Calculated properties

Within optB88-vdW//rev-vdW-DF2, a layer of N,N'-dimethylacetamidinate adsorbed on Ru(0001) (1.02 nm² cell, Me-amd: N,N'-dimethylacetamidinate) (remark: not checked against measurements; a forced packing, past saturation) is found to have a mean formation energy per adsorbate (4.9 per nm², against CH4(g), NH3(g) and H2(g)) of 4.12 eV and a mean formation energy per adsorbate (5.9 per nm², against CH4(g), NH3(g) and H2(g)) of 5.11 eV. the reaction CH3C(CH)NC* → CH3C(C)NC* + H* on Ni(111) was studied in rev-vdW-DF2, where its C-H distance in the transition state (breaking bond) equals 1.53 Å, its magnitude of the transition state's imaginary frequency (rigid slab) equals 824 cm-1, its net Bader charge on the adsorbate in the transition state equals -0.78 e and its zero-point correction to the forward barrier equals -0.14 eV. Within B3LYP-D4/C-PCM, the transition state in the aqueous cleavage of the Ge-Si bond of GeH-Si at a corner of a ten-atom cage cut from silicon and capped with H, as on a (111) face, with Si elsewhere (a cluster model of SiGe) by HF (3 further explicit waters, etchant at 1 mol/L, direct path with no adduct; at this point: Ge-F forms, Ge-Si breaks and H transfer) is found to have a Ge-Si distance (bond to the leaving group) of 3.534 Å, a magnitude of the imaginary frequency of 128 cm-1, a Ge-F distance (forming bond) of 1.852 Å and an angle between the forming bond and the bond to the leaving group of 171 degrees. Si–Si bond rupture on H₂O attack in aqueous medium (silicon represented by the cluster Si(OH)₃–SiH₃) (associative reaction in pure water with 4 more waters included explicitly) was studied in r2SCAN-D4/SMD//B3LYP-D4 (remark: this method missed its lab check), where its Gibbs energy barrier at 25 °C (largest rise from the reactants or any minimum reached first) equals 84.2 kJ/mol and its log10 of the Eyring rate per bond in s⁻¹ (25 °C, in pure water) equals -2.0. the gas-phase dissociation InMe2(dmae) → InMe2 + dmae (dmae: 2-dimethylaminoethoxo) was studied in r2SCAN-D4//ωB97X-D3(BJ) (remark: not checked against measurements), where its bond dissociation energy at 0 K equals 3.64 eV. Within harmonic transition-state theory on rev-vdW-DF2, formation of NH₂* and HI* from NH₃* and I* on Ni-terminated δ-Ni₂Si(100), axes chosen so that b < a < c (remark: this method missed its lab check on barriers) is found to have a log10 of the forward rate constant in s⁻¹ (200 °C, per site at unit coverages) of -7.2, a log10 of the forward rate constant in s⁻¹ (300 °C, per site at unit coverages) of -3.8, a log10 of the forward rate constant in s⁻¹ (400 °C, per site at unit coverages) of -1.5 and a log10 of the backward rate constant in s⁻¹ (300 °C, per site at unit coverages) of 9.9. the gas-phase dissociation ZrCpF⁻ → ZrCp⁻ + F was studied in ωB97M-V//ωB97X-D3(BJ) (remark: not checked against measurements; a ground state's spin is unsure; spin-contaminated), where its dissociation energy at 0 K equals 6.77 eV. Within RPBE//r2SCAN+rVV10, the etch step (*Si)2(*SiH)SiCl + HF(g) → (*Si)2SiClF + *SiH2 (HF breaking the Si-Si dimer bond) on (100) silicon with a 2×1 dimer reconstruction and every dimer atom singly H-terminated (supercell cross-section 1.18 nm²) (remark: not checked against measurements) is found to have an adsorption energy before reaction (negative if bound) of -0.01 eV and a reaction energy (from the separated reactants to the product) of -0.64 eV.